Simulation summary

Within r²SCAN with HSE06 band edges, Be on Al's site in wurtzite AlN [P63mc] (in the growth that favours it most, with chemical potentials relative to the elements of -1.33 eV for Be and -2.23 eV for Al) (remark: not checked against measurements) is found to have a defect formation energy ΔHD,q (q = -1, EF = EV) of 3.70 eV and a formation energy with the Fermi level at midgap of 0.90 eV.

A Na interstitial in monoclinic ordered Sc0.125Al0.875N [Cm] (ordered alloy, at the chemical-potential limit that minimizes the defect formation energy, μ_Na = 0 eV referenced to the element) was studied in r²SCAN with HSE06 band edges (remark: a lower state may be missing; not checked against measurements), where its defect formation energy ΔHD,q (q = +1, EF = EV) equals 0.67 eV, its defect formation energy ΔHD,q (q = -1, EF = EV) equals 11.19 eV, its defect formation energy ΔHD,q (q = -2, EF = EV) equals 16.58 eV and its formation energy with the Fermi level at midgap equals 3.35 eV.

Within r²SCAN with HSE06 band edges, an As substitutional on O in tetragonal ZrO2 (at the chemical-potential limit giving the lowest formation energy, Δμ(As) = -0.21 eV, Δμ(O) = -4.35 eV (elemental references)) (remark: an unsure finite-size correction; not checked against measurements) is found to have a defect formation energy ΔHD,q (q = +7, EF = EV) of -17.70 eV, a defect formation energy ΔHD,q (q = +5, EF = EV) of -11.54 eV and a formation energy with the Fermi level at midgap of 2.28 eV.

Within r²SCAN+rVV10 with HSE06 band edges, Cl on N's site in h-BN [P63/mmc] (in the growth that favours it most, with chemical potentials relative to the elements of -1.56 eV for Cl and -2.81 eV for N) (remark: not converged with the cell's size; an unsure finite-size correction; not checked against measurements) is found to have a defect formation energy ΔHD,q (q = +2, EF = EV) of 1.87 eV.

Within r²SCAN with HSE06 band edges, a Ru substitutional on Pb in tetragonal PbTiO3 [P4mm] (at the chemical-potential limit giving the lowest formation energy, Δμ(Ru) = 0 eV, Δμ(Pb) = -0.9 eV (elemental references)) (remark: not checked against measurements) is found to have a defect formation energy ΔHD,q (q = +4, EF = EV) of -1.33 eV, a defect formation energy ΔHD,q (q = +3, EF = EV) of -0.32 eV, a defect formation energy ΔHD,q (q = +2, EF = EV) of 0.16 eV, a defect formation energy ΔHD,q (q = +1, EF = EV) of 0.69 eV, a defect formation energy ΔHD,q (q = 0, EF = EV) of 2.19 eV and a defect formation energy ΔHD,q (q = -1, EF = EV) of 4.07 eV.

Sb on Zn's site in wurtzite ZnO [P63mc] (in the growth that favours it most, with chemical potentials relative to the elements of 0 eV for Sb and -0.92 eV for Zn) was studied in r²SCAN with HSE06 band edges (remark: not checked against measurements), where its defect formation energy ΔHD,q (q = +2, EF = EV) equals -1.96 eV, its defect formation energy ΔHD,q (q = +1, EF = EV) equals -0.64 eV and its formation energy with the Fermi level at midgap equals 0.59 eV.

A B substitutional on Zr in orthorhombic ordered Hf0.5Zr0.5O2 [Cmmm] (growth conditions Δμ_B = 0 eV and Δμ_Zr = 0 eV, measured from the elemental solids or gases) was studied in r²SCAN with HSE06 band edges + a polaron self-interaction correction (remark: not checked against measurements), where its defect formation energy ΔHD,q (q = 0, EF = EV) equals 7.62 eV.

Within r²SCAN+rVV10 with HSE06 band edges, a Zr substitutional on Mo in 3R-MoS2 [R3m] (at the chemical-potential limit giving the lowest formation energy, Δμ(Zr) = -2.75 eV, Δμ(Mo) = -0.32 eV (elemental references)) (remark: not checked against measurements) is found to have a defect formation energy ΔHD,q (q = -1, EF = EV) of 1.96 eV, a defect formation energy ΔHD,q (q = -2, EF = EV) of 2.68 eV and a formation energy with the Fermi level at midgap of 1.25 eV.

Within r²SCAN with HSE06 band edges, an As substitutional on N in wurtzite GaN [P6_3mc] (at the chemical-potential limit giving the lowest formation energy, Δμ(As) = -0.9 eV, Δμ(N) = -1.3 eV (elemental references)) (remark: not converged with the cell's size; the defect may not keep this charge in a larger cell; an unsure finite-size correction; not checked against measurements) is found to have a defect formation energy ΔHD,q (q = +3, EF = EV) of 2.81 eV.

Within r²SCAN with HSE06 band edges, interstitial Pt in cubic Y2O3 [Ia-3] (in the growth that favours it most, with chemical potentials relative to the elements of 0 eV for Pt) (remark: a lower state may be missing; an unsure finite-size correction; not checked against measurements) is found to have a defect formation energy ΔHD,q (q = +4, EF = EV) of -3.71 eV and a defect formation energy ΔHD,q (q = +3, EF = EV) of -2.31 eV.

A Ti interstitial in monoclinic ordered Ga0.125Al0.875N [Cm] (ordered structure, atoms exchanged with the bulk elements) was studied in DFT-HSE06 (remark: a lower state may be missing; a hybrid suits this metal reservoir poorly; not checked against measurements), where its defect formation energy ΔHD,q (q = 0, EF = EV) equals 7.56 eV and its defect formation energy ΔHD,q (q = -2, EF = EV) equals 17.16 eV.

Within r²SCAN+rVV10 with HSE06 band edges, a Sb substitutional on In in zinc blende InP (at the chemical-potential limit giving the lowest formation energy, Δμ(Sb) = 0 eV, Δμ(In) = -0.71 eV (elemental references)) (remark: not checked against measurements) is found to have a defect formation energy ΔHD,q (q = +2, EF = EV) of -0.11 eV, a defect formation energy ΔHD,q (q = +1, EF = EV) of 0.62 eV, a defect formation energy ΔHD,q (q = 0, EF = EV) of 1.76 eV, a defect formation energy ΔHD,q (q = -1, EF = EV) of 3.71 eV and a formation energy with the Fermi level at midgap of 1.31 eV.